According to GGA-PBEsol, ordered Ge$_{0.25}$Si$_{0.75}$O$_2$ (Immm) ([010], [100] shear strain component = +4.5%) (remark: without LO-TO splitting) has a highest phonon wavenumber at q = 0 (without LO–TO splitting) of 907 cm⁻¹.
At the rigid-ion Morse (force field) level, MnCr$_2$O$_4$ (manganese chromium oxide) (I4$_1$md) (+1.5% (100) biaxial strain) (remark: doubtful) shows a ΔE vs. the undeformed cell of 4.206 meV per atom and an average in-plane normal stress (+ tensile, − compressive) of 4.100 GPa.
According to GGA-PBE, LaGdO$_2$Te (P3m1) has a largest atomic spin magnetic moment of 6.761 Bohr magnetons.
According to LDA, TaSi3C4 (P3m1) has an average DOS within approximately ±0.2 eV of the Fermi level of 0.303 states/eV per atom.
According to GGA-PBE, HfCo$_2$PdSi$_4$ (hafnium cobalt palladium silicide) (Pm) (-0.75% (010) biaxial strain) has a unit cell dimension a of 5.955 Å, a unit cell dimension b of 3.021 Å, a c-axis lattice parameter of 6.372 Å, a crystal density of 7.676 g/cm³, a mean NN distance of 2.380 Å and a shortest Si nearest-neighbour distance of 2.276 Å.
According to GGA-PBEsol, NbIrCoAl intermetallic (P4mm) has an average volume per atom of 13.5 Å³ per atom.
At the GGA-PBEsol level, TiWVC2 (R3m) (+1.2% biaxial strain in the (0001) plane) shows an average volume per atom of 11.1 Å³ per atom.
At the GLLB-SC level, Pb$_2$HfZrO$_6$ (lead hafnium zirconium oxide) (P4/mmm) (P = 16 GPa) shows a theoretical bandgap energy of 4.59 eV.